Q: What does GGA-PBE give for In3GaAs2Sb2 (space group P-4m2) (+1.5% biaxial strain in the (001) plane, other dimensions held)?
A: The computed bandgap is 0.00 eV.